Simulation summary

harmonic transition-state theory on r2SCAN+rVV10//rev-vdW-DF2 gives the reaction SiH3Cl* → SiH3* + Cl* on Co/Si-terminated CoSi(100) precovered with 3.4 CO per nm² (1.17 nm² cell) (remark: the same calculation in rev-vdW-DF2 missed its lab check on clean surfaces' barriers; it may split as it lands; the barrier may be too high, as the path starts above the reactants' lowest state; the slab's lower magnetic state isn't used) a log10(k_f/s⁻¹) at 200 °C of 7.8, a log10(k_f/s⁻¹) at 300 °C of 8.7 and a log10(k_f/s⁻¹) at 400 °C of 9.3.
HSE06 on r2SCAN geometries gives an O atom (neighbours Zn at 2.05 Å (which has 4 O), In at 2.09 Å (4 O), In at 2.11 Å (5 O); 2.55 Å from the defect) at an O vacancy holding two H (charge 0; as two H on metals; the missing O was bonded to 2 In and 1 Zn; nearest metals Zn at 1.8 Å, In at 1.9 Å, In at 2.4 Å, In at 3.1 Å and Zn at 3.6 Å) in amorphous oxide of In and Zn in the atomic ratio 1:2 (remark: such values missed their lab check; a learned potential made the glass) a ¹⁷O NMR quadrupolar coupling parameter C_Q of -6.01 MHz and a η (EFG) of 0.80.
LAK on r2SCAN geometries gives an O atom (bonded to 2 In and 2 Zn; 3.16 Å from the defect) at an O vacancy holding two H (charge +2; as one H on metal and a hydroxyl; the missing O was bonded to 4 In; nearest metals In at 1.9 Å, In at 2.0 Å, In at 2.4 Å, In at 2.6 Å and In at 3.3 Å) in amorphous oxide of In and Zn in the atomic ratio 2:1 (remark: such values missed their lab check; a learned potential made the glass; includes a lasting rearrangement of the glass) a ¹⁷O NMR quadrupolar coupling parameter C_Q of 2.35 MHz.
rev-vdW-DF2 gives the surface reaction CH₃N(CH₃)CHCH_ads → N(CH₃)₂_ads + C₂H₂_ads on NiAl(100), Al termination a C-N bond length in the transition state (breaking bond) of 2.62 Å, an imaginary frequency of the transition state (magnitude, rigid slab) of 148 cm^-1, a net atomic Bader charges summed over the adsorbate in the transition state of -2.45 e and a ΔZPE‡ (forward) of -0.13 eV.
rev-vdW-DF2 gives the band of the Si-O stretch of OH bonded to Si (mixed with the motion of the slab's own bonds; bend of OH bonded to Si; 5 modes per cell) at the reacting site before the step Hf-O-H* + TiCl4 → Hf-O-TiCl3* + HCl (earlier: HfCl4 binds at O-H and loses Cl as HCl, then H2O replaces the grafted group's Cl with OH, releasing HCl (three times)) on α-cristobalite SiO₂(101) surface with 4.9 single silanol groups per nm² (in-plane cell area of 1.6 nm²) an average length of the stretching bonds of 1.634 Å.
r2SCAN+rVV10 predicts that the band of the Ge-N stretch of N bonded to two C and Ge (mixed with the motion of the slab's own bonds; the lower in wavenumber of 2 such; one mode per cell) at the reacting site after the step Ge-H* + Hf(NEtMe)4 → Ge-NEtMe* + HfH(NEtMe)3 on 2×1-reconstructed (100) face of germanium with one hydrogen atom chemisorbed on every dimer atom (in-plane cell area of 1.3 nm²) (remark: not checked against measurements; the product may have lower forms) has an infrared intensity per cell for polarization perpendicular to the surface of 2.5 km/mol.
r²SCAN predicts that an In atom (with a share of the trapped electrons; neighbours O at 2.10, 2.12, 2.18 and 2.34 Å; nearest metal In at 2.93 Å; 1.58 Å from the defect) at an O vacancy with one H 4.2 Å away (charge -1; as H on metal; the missing O was bonded to 2 In, 1 Ga and 1 Zn; the metals nearest to the vacant site are In at 1.6 Å, In at 2.0 Å, Zn at 2.2 Å, Ga at 3.3 Å and Ga at 3.4 Å) in InGaZnO₄ with an amorphous structure (remark: such values missed their lab check, which had only other elements; a learned potential made the glass; metals trap two of the electrons, and in HSE06 such forms are almost never as stable as charge +1) has a ¹¹⁵In quadrupolar coupling constant C_Q of 245 MHz and a η (EFG) of 0.34.
RPBE predicts that (111) twin-boundary diffusion of interstitial O in MnP-type NiSi (remark: not checked against measurements) has a barrier height for diffusive migration along [11̄0] of 1.85 eV and an E_m (in-plane, ⊥ [11̄0]) of 1.85 eV.
r2SCAN+rVV10 predicts that the etch step (*Ge)2SiCl2 + Cl(g) → (*Ge)SiCl3 + *Ge• (Cl• breaking the Si-Ge back bond, from the Si side; once the site has reacted with 1 Cl2) on Si0.5Ge0.5(100)-(2×1), with one Cl on each dimer atom (at a site where one Si atom starts bonded to Cl at 2.03, Cl at 2.09, Ge at 2.37, Ge at 2.43 Å, 1.22 nm² cell) (remark: this method missed its lab check on barriers; a higher saddle may lie on the way; includes the strain of a crowded layer; one random arrangement of the alloy; semilocal DFT tends to lower or remove radicals' barriers; the path was followed in a higher electronic state; the saddle covers only a later part of the step; the saddle may be that of another motion; without the halogen atom's spin-orbit coupling) has a ΔE_TS (relative to the separated reactants) of -0.41 eV.
r2SCAN+rVV10//rev-vdW-DF2 gives H₂O adsorbed on C₂H₅-precovered Ru(0001) with 5.9 C₂H₅ per nm² (in-plane cell area 1.02 nm²) (remark: the same calculation in rev-vdW-DF2 missed its lab check on clean surfaces) an E_ads (negative if bound) of -0.24 eV.
r2SCAN+rVV10 gives a free-standing (010) film of 6 cation layers cut from antipolar orthorhombic (Pbca) Hf0.5Zr0.5O2 (indexed on a 10.0 × 5.2 × 5.1 Å cell, Hf and Zr in alternate planes, with 2 × (O replaced by NH) on each face per 51 Å² cell) (remark: not checked against measurements; sensitive to the arrangement of H) a mean bond distance from O to its 3 nearest-neighbor cations at the surface where the vacuum level is higher of 2.09 Å, a mean Bader charge q_B of oxygen with 3 cation neighbours at the face where the vacuum level is higher of -1.32 e, a mean bond distance from O to its 4 nearest-neighbor cations at the surface where the vacuum level is higher of 2.26 Å and a mean Bader charge q_B of oxygen with 4 cation neighbours at the face where the vacuum level is higher of -1.38 e.
r2SCAN ΔSCF on r2SCAN+rVV10 geometries predicts that a surface O atom (bonded to H and 2 La; 0.2 Å above the adsorbate-free surface's top heavy atom) beside reacted F2 (split into 2 × F (on La)) on hydroxyl-covered hexagonal La₂O₃(0001) bearing 10.0 OH groups per square nanometer (adsorbed at a surface density of 0.83 × 10¹⁴ per cm²) (remark: its lab check passed, but had no case like this; one of several forms of this termination; the surface is metastable, as it has a lower form; the substrate's O line converged slowly; other products may be lower) has an O 1s XPS shift due to initial-state effects, measured from the substrate's own peak of 0.60 eV.